Calculated properties

HSE06 predicts that AcLaTl₂Te₃Se (space group Pm, no. 6) has a shear modulus (Hill average) of 15.63 GPa, a Young's modulus (Hill average) of 38.94 GPa, an energy of mixing from AcLaTl2Se4 and AcLaTl2Te4 in the P2/m structure of 7.211 meV/atom, a Poisson's ratio (Hill average) of 0.246, a longitudinal speed of sound in a polycrystal of 2.630 km/s and a transverse speed of sound in a polycrystal of 1.527 km/s.
PET-OMAD-S (machine-learned potential) gives Ba₂Au₃Zn₄Ge (space group P4̄m2, no. 115) a shear modulus (Hill average) of 16.22 GPa, a Young's modulus (Hill average) of 44.81 GPa, an elastic constant C11 of 92.89 GPa, an elastic constant C12 of 32.93 GPa, an elastic constant C13 of 59.51 GPa and an elastic constant C33 of 85.21 GPa.
PBEsol gives Bi₅Sb₇ (space group Cm, no. 8) a shear modulus (Hill average) of 22.13 GPa, a Young's modulus (Hill average) of 56.26 GPa, a Poisson's ratio (Hill average) of 0.271, a longitudinal speed of sound in a polycrystal of 2.927 km/s, a transverse speed of sound in a polycrystal of 1.641 km/s and an elastic Debye temperature of 171.4 K.
SevenNet-l3i5 (machine-learned potential) predicts that MnW₃Fe₂B₄ (space group Amm2, no. 38) has a shear modulus (Hill average) of 109.6 GPa, a Young's modulus (Hill average) of 294.6 GPa, a highest zone-centre vibration of the computed cell of 684.3 cm⁻¹, an energy of mixing from Mn2FeB2 and W2FeB2 in the P4/mbm structure of 13.99 meV/atom, a Poisson's ratio (Hill average) of 0.344 and a longitudinal speed of sound in a polycrystal of 6.089 km/s.
PET-OMAD-S (machine-learned potential) gives Sc₃Se₂S₂ (space group C2/m, no. 12) a shear modulus (Hill average) of 42.41 GPa, a Young's modulus (Hill average) of 103.8 GPa, a Poisson's ratio (Hill average) of 0.224, a longitudinal speed of sound in a polycrystal of 5.363 km/s, a transverse speed of sound in a polycrystal of 3.198 km/s and an elastic Debye temperature of 385.6 K.
PET-MAD-S 1.6 (machine-learned potential) gives Au₂CuSn₃ (space group P6₃22, no. 182) a shear modulus (Hill average) of 17.03 GPa, a Young's modulus (Hill average) of 47.74 GPa, an elastic constant C11 of 98.81 GPa, an elastic constant C12 of 85.57 GPa, an elastic constant C13 of 52.55 GPa and an elastic constant C33 of 150.8 GPa.
PET-OMat-S (machine-learned potential) gives K₂Rh₂Se₃S (space group Cm, no. 8) a shear modulus (Hill average) of 29.47 GPa, a Young's modulus (Hill average) of 74.68 GPa, a highest zone-centre vibration of the computed cell of 276.8 cm⁻¹, an energy of mixing from KRhSe2 and KRhS2 in the P-3m1 structure of 7.220 meV/atom, a Poisson's ratio (Hill average) of 0.267 and a longitudinal speed of sound in a polycrystal of 4.302 km/s.
SevenNet-l3i5+D3(BJ) (machine-learned potential) gives GeSSe (space group P2₁/c, no. 14) a shear modulus (Hill average) of 8.89 GPa, a Young's modulus (Hill average) of 22.54 GPa, a highest zone-centre vibration of the computed cell of 392.3 cm⁻¹ and a Poisson's ratio (Hill average) of 0.268.
PET-OMat-S+D3(BJ) (machine-learned potential) predicts that Ba₂Se₃S (space group P1, no. 1) has a shear modulus (Hill average) of 11.23 GPa, a Young's modulus (Hill average) of 30.20 GPa and a Poisson's ratio (Hill average) of 0.345.
PET-MAD-S 1.6+D3(BJ) (machine-learned potential) gives Sc₂SbAsS₆ (space group Pm, no. 6) a shear modulus (Hill average) of 18.81 GPa, a Young's modulus (Hill average) of 47.74 GPa, a highest zone-centre vibration of the computed cell of 350.5 cm⁻¹, an energy of mixing from ScSbS3 and ScAsS3 in the P21/m structure of 4.084 meV/atom and a Poisson's ratio (Hill average) of 0.269.
GFN1-xTB (tight binding) gives Al6P5As (space group C222) a shear modulus (Hill average) of 36.49 GPa, a Young's modulus (Hill average) of 93.15 GPa, a Poisson's ratio (Hill average) of 0.277 and a Vickers hardness (empirical estimate) of 5.509 GPa.
MACE-MPA-0 (machine-learned potential) gives Ta₂Mo₅ (space group R3̄m, no. 166) a shear modulus (Hill average) of 111.2 GPa, a Young's modulus (Hill average) of 297.7 GPa, an elastic constant C11 of 447.5 GPa, an elastic constant C12 of 224.0 GPa, an elastic constant C13 of 250.1 GPa and an elastic constant C33 of 418.2 GPa.
PET-OMat-S (machine-learned potential) gives BaZrP₂ (space group C2/m, no. 12) a shear modulus (Hill average) of 43.61 GPa, a Young's modulus (Hill average) of 108.9 GPa, a Poisson's ratio (Hill average) of 0.248, a longitudinal speed of sound in a polycrystal of 5.205 km/s, a transverse speed of sound in a polycrystal of 3.013 km/s and an elastic Debye temperature of 340.1 K.
r2SCAN predicts that Cs₂Rb₂TeSe (space group Imma, no. 74) has a shear modulus (Hill average) of 5.11 GPa, a Young's modulus (Hill average) of 13.53 GPa, an energy of mixing from CsRbTe and CsRbSe in the P4/nmm structure of 5.755 meV/atom, a Poisson's ratio (Hill average) of 0.325, a longitudinal speed of sound in a polycrystal of 2.379 km/s and a transverse speed of sound in a polycrystal of 1.212 km/s.
PET-MAD-S 1.6 (machine-learned potential) predicts that Mo₄N₃ (space group Imm2, no. 44) has a shear modulus (Hill average) of 135.2 GPa, a Young's modulus (Hill average) of 350.5 GPa and a Poisson's ratio (Hill average) of 0.297.
MACE-MPA-0+D3(BJ) (machine-learned potential) predicts that Zn₂GeSiAs₄ (space group I4̄, no. 82) has a shear modulus (Hill average) of 29.57 GPa, a Young's modulus (Hill average) of 78.38 GPa, an elastic constant C11 of 102.8 GPa, an elastic constant C12 of 63.81 GPa, an elastic constant C13 of 62.80 GPa and an elastic constant C33 of 90.85 GPa.
PBEsol predicts that Cs2Ga3 (space group I4/mmm) has a shear modulus (Hill average) of 16.01 GPa, a Young's modulus (Hill average) of 38.02 GPa, an elastic constant C11 of 53.26 GPa, an elastic constant C12 of -1.45 GPa, an elastic constant C13 of 13.24 GPa and an elastic constant C33 of 28.03 GPa.
r2SCAN gives CaPbTe₂ (space group P4/mmm, no. 123) a shear modulus (Hill average) of 24.54 GPa, a Young's modulus (Hill average) of 61.36 GPa, an elastic constant C11 of 73.24 GPa, an elastic constant C12 of 38.78 GPa, an elastic constant C13 of 10.54 GPa and an elastic constant C33 of 101.9 GPa.
PET-OMat-S (machine-learned potential) gives Sc₅Pt₄Zn (space group P4/mmm, no. 123) a shear modulus (Hill average) of 40.59 GPa, a Young's modulus (Hill average) of 109.3 GPa, an elastic constant C11 of 159.0 GPa, an elastic constant C12 of 106.5 GPa, an elastic constant C13 of 99.04 GPa and an elastic constant C33 of 140.6 GPa.
MACE-MPA-0 (machine-learned potential) predicts that ZrIr₅ (space group P2/m, no. 10) has a shear modulus (Hill average) of 166.4 GPa, a Young's modulus (Hill average) of 422.0 GPa, a Poisson's ratio (Hill average) of 0.268, a longitudinal speed of sound in a polycrystal of 5.255 km/s, a transverse speed of sound in a polycrystal of 2.958 km/s and an elastic Debye temperature of 394.6 K.
SevenNet-0 (machine-learned potential) gives Pd4NiAl5 (space group P4/mmm) a shear modulus (Hill average) of 21.63 GPa, a Young's modulus (Hill average) of 61.95 GPa, an elastic constant C11 of 155.7 GPa, an elastic constant C12 of 144.9 GPa, an elastic constant C13 of 151.7 GPa and an elastic constant C33 of 179.5 GPa.
SevenNet-l3i5 (machine-learned potential) predicts that Sc₃Ag₂RhGe₃ (space group Amm2, no. 38) has a shear modulus (Hill average) of 37.47 GPa, a Young's modulus (Hill average) of 100.9 GPa, a highest zone-centre vibration of the computed cell of 228.1 cm⁻¹, a Poisson's ratio (Hill average) of 0.347, a longitudinal speed of sound in a polycrystal of 4.832 km/s and a transverse speed of sound in a polycrystal of 2.339 km/s.
PET-MAD-S 1.6+D3(BJ) (machine-learned potential) gives In₂Al₃GaN₆ (space group Pm, no. 6) a shear modulus (Hill average) of 96.87 GPa, a Young's modulus (Hill average) of 246.9 GPa, a highest zone-centre vibration of the computed cell of 780.3 cm⁻¹, an energy of mixing from InGa2N3 and InAl2N3 in the Pmn21 structure of -4.396 meV/atom, a Poisson's ratio (Hill average) of 0.274 and a Vickers hardness (empirical estimate) of 14.63 GPa.
MACE-MPA-0 (machine-learned potential) gives MnCo6P4 (space group P-6m2) a shear modulus (Hill average) of 96.91 GPa, a Young's modulus (Hill average) of 253.0 GPa, an elastic constant C11 of 362.4 GPa, an elastic constant C12 of 143.0 GPa, an elastic constant C13 of 161.5 GPa and an elastic constant C33 of 296.9 GPa.
r2SCAN predicts that BaSr₂Fe₂SnO₉ (space group P3̄m1, no. 164) has a shear modulus (Hill average) of 94.60 GPa, a Young's modulus (Hill average) of 238.1 GPa, an elastic constant C11 of 298.3 GPa, an elastic constant C12 of 103.3 GPa, an elastic constant C13 of 92.49 GPa and an elastic constant C33 of 304.6 GPa.
MACE-MPA-0 (machine-learned potential) predicts that Ca₂Cu₃Zn (space group P6₃/mmc, no. 194) has a shear modulus (Hill average) of 25.39 GPa, a Young's modulus (Hill average) of 66.02 GPa, an elastic constant C11 of 89.52 GPa, an elastic constant C12 of 38.08 GPa, an elastic constant C13 of 35.26 GPa and an elastic constant C33 of 99.47 GPa.
PET-OMat-S (machine-learned potential) gives CaYPt4In2 (space group P-6m2) a shear modulus (Hill average) of 32.75 GPa, a Young's modulus (Hill average) of 88.09 GPa, an elastic constant C11 of 157.3 GPa, an elastic constant C12 of 98.16 GPa, an elastic constant C13 of 59.05 GPa and an elastic constant C33 of 124.2 GPa.
MACE-MPA-0 (machine-learned potential) predicts that SrCa₃Y₂O₆ (space group Cm, no. 8) has a shear modulus (Hill average) of 61.35 GPa, a Young's modulus (Hill average) of 151.6 GPa, a highest zone-centre vibration of the computed cell of 364.9 cm⁻¹, an energy of mixing from Ca2YO3 and Sr2YO3 in the P-3m1 structure of 6.449 meV/atom, a Poisson's ratio (Hill average) of 0.235 and a longitudinal speed of sound in a polycrystal of 6.340 km/s.
rigid-ion Morse (force field) gives Ge₂TiSiO₈ (space group Pmmm, no. 47) a shear modulus (Hill average) of 147.7 GPa, a Young's modulus (Hill average) of 375.6 GPa, a highest zone-centre vibration of the computed cell of 971.0 cm⁻¹, an energy of mixing from GeSiO4 and GeTiO4 in the Pmmm structure of 9.914 meV/atom, a Poisson's ratio (Hill average) of 0.272 and a longitudinal speed of sound in a polycrystal of 9.571 km/s.
MACE-MPA-0 (machine-learned potential) predicts that W₂Au₁₀Zn₃Pd (space group Amm2, no. 38) has a shear modulus (Hill average) of 23.94 GPa, a Young's modulus (Hill average) of 67.78 GPa, a highest zone-centre vibration of the computed cell of 162.2 cm⁻¹, an energy of mixing from WAu5Pd2 and WAu5Zn2 in the Fmmm structure of -15.48 meV/atom, a Poisson's ratio (Hill average) of 0.416 and a longitudinal speed of sound in a polycrystal of 3.205 km/s.
EAM (force field) predicts that PtCu₃ (space group Fmmm, no. 69) has a shear modulus (Hill average) of 52.56 GPa, a Young's modulus (Hill average) of 142.2 GPa, an elastic constant C11 of 189.2 GPa, an elastic constant C12 of 138.1 GPa, an elastic constant C13 of 146.6 GPa and an elastic constant C33 of 209.7 GPa.
r2SCAN gives Cd3Se2Te (space group I-4m2) a shear modulus (Hill average) of 14.69 GPa, a Young's modulus (Hill average) of 39.99 GPa, an elastic constant C11 of 72.89 GPa, an elastic constant C12 of 29.44 GPa, an elastic constant C13 of 42.06 GPa and an elastic constant C33 of 57.70 GPa.